First-principles data

CdI2-type HfTe2, Rh_Hf, 1/9 substitution by rVV10 → substitutional energy 1.7 eV